## V_Ga near the SiO2/GaN(1-100) interface, 6.3 Å into the GaN from interface 1, site bonded to 4 N
hybrid DFT (HSE06) results
remark: one site in one model; a metastable level; the defect moves or rebonds away from this site; a broken-symmetry spin state; this method missed its lab check; includes rebonding
trap energy E_T − E_v in GaN band-edge reference, vertical transition +2 → +1: 1.94 eV
Franck-Condon shift in the final state of the +2 → +1 charge transition: 0.97 eV
ΔQ (+2/+1): 12.3 amu^½ Å

## a Ga vacancy near the interface of Al2SiO5 on GaN(0001), 1.5 Å into the GaN from interface 2, the N face, (000-1), of GaN against Al2SiO5, at a site bonded to 4 N
hybrid DFT (HSE06) results
remark: one site in one model; the defect moves or rebonds away from this site; includes a wider rearrangement of the stack; not converged with the cell's size; this method missed its lab check; includes rebonding
trap energy E_T − E_v in GaN band-edge reference, vertical transition +3 → +2: 2.49 eV
Franck-Condon shift in the final state of the +3 → +2 charge transition: 1.12 eV
trap energy E_T − E_v in GaN band-edge reference, vertical transition +2 → +3: -0.01 eV
Franck-Condon shift in the final state of the +2 → +3 charge transition: 1.38 eV
ΔQ (+3/+2): 5.3 amu^½ Å

## H interstitial near the HfO2/GaN(0001) interface, HfO2 on N-face GaN(000-1), interface 2, 2.4 Å deep in the GaN, 1 N neighbours for q = +1, 3 Ga for q = -1
hybrid DFT (HSE06) results
remark: one site in one model; one charge is only metastable; its depth differs with its charge; this method missed its lab check; includes rebonding
trap energy E_T − E_v in GaN band-edge reference, vertical transition 0 → +1: -0.08 eV
Franck-Condon shift in the final state of the 0 → +1 charge transition: 5.63 eV
ΔQ (+1/0): 7.9 amu^½ Å

## nitrogen vacancy (V_N) in the vicinity of the Si3N4/GaN(1-100) interface, 0.5 Å into GaN from interface 2, local environment 3 Ga + 1 Si
hybrid DFT (HSE06) results
remark: one site in one model; this method missed its lab check
trap energy E_T − E_v in GaN band-edge reference, vertical transition 0 → -1: 3.27 eV
Franck-Condon shift in the final state of the 0 → -1 charge transition: 0.82 eV
trap energy E_T − E_v in GaN band-edge reference, vertical transition -1 → 0: 1.66 eV
Franck-Condon shift in the final state of the -1 → 0 charge transition: 0.78 eV
ΔQ (0/-1): 2.9 amu^½ Å

## Al vacancy near the pseudomorphic Al0.5Ga0.5N/GaN(0001) interface, 4.1 Å into Al0.5Ga0.5N from interface 1, Ga-face (0001) GaN against Al0.5Ga0.5N, site bonded to 4 N
hybrid DFT (HSE06) results
remark: one site in one model; a metastable level; the defect moves or rebonds away from this site; not converged with the cell's size; this method missed its lab check; includes rebonding
trap energy E_T − E_v in GaN band-edge reference, vertical transition +3 → +2: 2.17 eV
Franck-Condon shift in the final state of the +3 → +2 charge transition: 1.08 eV
trap energy E_T − E_v in GaN band-edge reference, vertical transition +2 → +3: -0.06 eV
Franck-Condon shift in the final state of the +2 → +3 charge transition: 1.15 eV
ΔQ (+3/+2): 4.1 amu^½ Å